Computed values

amorphous In-Ga-Zn oxide (In:Ga:Zn = 1:3:2), Ga atom (bonded to 4 O; 2.60 Å from the defect) at an O vacancy (charge +2; the missing O was bonded to 2 Ga and 1 Zn; nearest metals Ga at 1.9 Å, Zn at 2.6 Å, Ga at 2.6 Å, Ga at 3.3 Å and Zn at 3.4 Å) by r2SCAN meta-GGA (remark: such values missed their lab check; a learned potential made the glass) → NQCC C_Q for Ga-71 37.2 MHz, electric field gradient asymmetry parameter 0.81
InP:Tl (F-43m, [Tl] = 1.2×10²¹ cm⁻³, 6.25% of the In sublattice), periodic dopant array, charge state q = 0, cell fixed to the undoped r2SCAN+rVV10 lattice, no SOC by LAK on r2SCAN geometries (remark: not checked against measurements) → cell volume times rms matrix element of the dopant potential between conduction states separated by 1.07 Å⁻¹ and lying 0.81 eV from the band edge 75 eV Å³
MoCl₅/hydroxylated bixbyite In₂O₃(111), bridging OH density 3.4 nm⁻², adsorbed as the whole molecule, 0.56 per square nanometre by rev-vdW-DF2//r2SCAN+rVV10 (remark: not checked against measurements; partly dissociated, with a bond stretched by over 18%; at best metastable, as a reacted form is lower in r2SCAN+rVV10; a bond of the surface opens) → adsorption energy, defined as E(adsorbate/surface) − E(surface) − E(free adsorbate) -3.05 eV
HfO₂(1̄11) (monoclinic, hydroxylated, 2.3 terminal OH nm⁻² + 2.3 bridging OH nm⁻²), surface O atom (bonded to H and Hf, and to Si of the adsorbate; 0.2 Å above the adsorbate-free surface's top heavy atom) beside intact adsorbed SiH2, 0.76 nm⁻² coverage by PBEsol ΔSCF on r2SCAN+rVV10 geometries (remark: its lab check passed, but had no case like this) → EB(O 1s) (adsorbate-free surface E_vac = 0, calibrated to one experimental line) 537.79 eV, O 1s binding energy shift relative to the substrate peak 2.44 eV
Si₂₂C₂₂O₃₃H₆₆ supercell representing low-k OSG (SiCOH) with one terminal methyl per Si, reaction Si-O + CH3OH → Si-OCH3 + H-O of one molecule with one Si-O bond, in the activated complex formed at one typical bond 1.63 Å long, with 3 O and 1 C around the attacked silicon and 2 Si around the outgoing oxygen at 148° to the bond by r2SCAN+rVV10 (remark: the glass is a bond-switching model) → Bader charge on the attacked Si atom 3.14 e, net atomic charge of the leaving O from Bader analysis -1.54 e, Bader charge of the molecule-derived O -1.33 e, net atomic charge of the transferred H from Bader analysis 0.65 e
alpha-Al2O3 in R-3c, interstitial Co, charge +1, spin 1, about S6 symmetry, nucleus: Al with 6 O at 1.84 to 1.97 Å, 3.68 Å from the atom with the most spin, mean of 6 alike by HSE06 hybrid DFT (remark: the isotropic part lacks core polarization) → isotropic hyperfine parameter a for ²⁷Al 2.01 MHz, ²⁷Al dipolar hyperfine coupling b (A∥ = a_iso + 2b) 0.49 MHz
defect complex of an oxygen vacancy and an added hydrogen atom near the a-HfO₂/a-Al₂O₃ heterointerface, in the amorphous HfO₂, 0.9 Å away from interface 1 by r2SCAN meta-GGA (remark: one site in one model; not checked against measurements) → detachment energy of hydrogen as a free atom, with the charge state staying at 0 2.39 eV
titanium disilicide (TiSi₂) in Cmcm, #63, Pᵢ, metastable kick-out configuration, P on an Si site with the Si atom pushed out, 3 Si and 4 Ti neighbours, Si relaxed off-lattice, 0.38 Å from nearest ideal Si site by PBEsol on rescaled r2SCAN geometries (remark: not checked against measurements; the lowest interstitial has a host atom off its site, which may take a high barrier to reach) → relative energy above the r2SCAN lowest-energy site, where P has 2 Si and 6 Ti nearest neighbors and host Si atoms are relaxed off their lattice sites, no ZPE 0.06 eV